Calculated properties

Within r2SCAN, Gd₂SnS₅ [Pbam] (T/K = 300) is found to have a phonon frequency below which 50% of the heat is carried of 56 cm-1 and a phonon frequency below which 90% of the heat is carried of 146 cm-1.
Cr₂TiO₅ [Cmcm] (T/K = 300) was studied in r2SCAN+U, where its phonon frequency below which 50% of the heat is carried equals 85 cm-1 and its phonon frequency below which 90% of the heat is carried equals 251 cm-1.